According to r2SCAN, the (231) surface of Pt4Ag [I4/m] has a surface energy of 1.6 J/m2.